Calculated properties

A neutral Fe vacancy in kappa-Zr₉Mo₄Fe (Fe-rich) was studied in r²SCAN, where its defect formation energy equals 0.22 eV. A neutral Cd vacancy in cadmium oxide (CdO) in I4/mcm (Cd-rich) was studied in r²SCAN, where its defect formation energy equals 4.37 eV. A neutral O vacancy in barium niobium oxide (BaNb₂O₆) in Pbam (Wyckoff site 4h, x = 0.2, y = 0.54, z = 0.5, oxygen-rich growth) was studied in r²SCAN, where its defect formation energy equals 5.62 eV. Within r²SCAN, a neutral Nb vacancy in Cr3Si-type Nb₃Pt (Nb-rich) is found to have a defect formation energy of 2.31 eV. Within r2SCAN+rVV10, a neutral Ca vacancy in calcium bismuth telluride (Ca₄Bi₂Te) in I4̄2d (Ca-rich) is found to have a defect formation energy of 3.06 eV. Within r²SCAN, a neutral Ga vacancy in Ga8As7P in F-43m (site 16e at 0.13 0.13 0.13, Ga-rich) is found to have a defect formation energy of 3.70 eV. A neutral Pt vacancy in BaPtAs in P213 (Pt-rich) was studied in r2SCAN+rVV10, where its defect formation energy equals 1.47 eV. Within r²SCAN, a neutral Cu vacancy in Cu5Sn2S7 in C2 (site 4c at 0.15 0.99 0.43, Cu-rich) is found to have a defect formation energy of 0.99 eV. Within r²SCAN, a neutral Ag vacancy in L12-ordered Cu₃Ag (Ag-rich) is found to have a defect formation energy of 1.12 eV. Within r²SCAN, a neutral Zr vacancy in Zr-V-Ga compound ZrV₂Ga₄ in I4/mmm (Zr-rich) is found to have a defect formation energy of 2.28 eV. A neutral Zn vacancy in ordered Cd₀.₂₅Zn₀.₇₅Se in P4̄m2 (Wyck. 2f, frac. coords [0.5, 0.5, 0.26], Zn-rich regime) was studied in r2SCAN+rVV10, where its defect formation energy equals 3.67 eV. Within r²SCAN, a neutral Ti vacancy in Ti-W compound TiW₃ in P4/mmm (Ti-rich) is found to have a defect formation energy of 4.03 eV. Within r²SCAN, a neutral Si vacancy in TiPdSi in Pnma (Si-rich) is found to have a defect formation energy of 3.21 eV. Within r²SCAN, a neutral Si vacancy in titanium rhodium silicide (TiRhSi) in Pnma (Si-rich) is found to have a defect formation energy of 3.40 eV. Within r2SCAN+rVV10, a neutral Te vacancy in PdCr2Te4 in Fd-3m (Te-rich) is found to have a defect formation energy of 2.67 eV. Within r²SCAN, a neutral Sr vacancy in Sr-Pt-In compound Sr₂Pt₂In in C2/c (Sr-rich) is found to have a defect formation energy of 2.59 eV.